## bare TiN(100), WOCl4 adsorbed on a full inhibitor layer of butanethiol (bound by BuSH → C4H9S* + ½ H2; 5.6 per nm²), 1.78 nm² cell, gas at 10 Pa
transition-state theory on r²SCAN+rVV10 results
remark: not checked against measurements; the adsorbed precursor is ionized, so this holds only at about one per cell; the reference layer relaxed to a lower form; with estimated vibrations
log₁₀ of the equilibrium fractional surface coverage of the undissociated molecule at 400 °C, reactions excluded: -7.9

## pristine Ru(0001), Si(NCO)4 adsorbed on a full inhibitor layer of (dimethylamino)trimethylsilane (bound by SiMe3(NMe2) → SiC5H14N* + ½ H2; 1.9 per nm²), less one molecule per cell,, at a gas pressure of 10 Pa, in a 1.57 nm² simulation cell
transition-state theory on r²SCAN+rVV10 results
remark: not checked against measurements; with estimated vibrations
log₁₀ of the equilibrium fractional surface coverage of the undissociated molecule at 250 °C, reactions excluded: 0.0

## a-HfO$_2$ (6.7 OH/nm²), Hf(NO3)4 adsorbed on a full inhibitor layer of aniline (bound by aniline + OH* → C6H6N* + H2O; 4.2 per nm²), at a gas pressure of 10 Pa, in a 1.19 nm² simulation cell
transition-state theory on HSE06-D3(BJ)//r²SCAN+rVV10 results
remark: not checked against measurements; one patch of a glass that a learned potential made; with estimated vibrations
log₁₀ of the equilibrium fractional surface coverage of the undissociated molecule at 250 °C, reactions excluded: -9.7

## pristine W(110), (cyclopentadienyl)tris(dimethylamido)zirconium adsorbed on a full inhibitor layer of (dimethylamino)trimethylsilane (bound by SiMe3(NMe2) → SiC5H14N* + ½ H2; 2.0 per nm²), at a gas pressure of 10 Pa, in a 1.48 nm² simulation cell
transition-state theory on rev-vdW-DF2//r²SCAN+rVV10 results
remark: not checked against measurements; with estimated vibrations
log₁₀ of the equilibrium fractional surface coverage of the undissociated molecule at 250 °C, reactions excluded: -9.5

## pristine Cu(111), bis(cyclopentadienyl)nickel adsorbed on a full inhibitor layer of aniline (bound by aniline → C6H6N* + ½ H2; 5.4 per nm²), at a gas pressure of 10 Pa, in a 1.48 nm² simulation cell
transition-state theory on r²SCAN+rVV10 results
remark: not checked against measurements; with estimated vibrations
log₁₀ of the equilibrium fractional surface coverage of the undissociated molecule at 250 °C, reactions excluded: -9.6

## amorphous SiO2 with 4.1 OH per nm², MoO2Cl2 adsorbed on a full inhibitor layer of phenol (bound by phenol + OH* → C6H5O* + H2O; 4.1 per nm²), 1.45 nm² cell, gas at 10 Pa
transition-state theory on HSE06-D3(BJ)//r²SCAN+rVV10 results
remark: not checked against measurements; one patch of a glass that a learned potential made; the slab has a lower form; with estimated vibrations
log₁₀ of the equilibrium fractional surface coverage of the undissociated molecule at 400 °C, reactions excluded: -8.7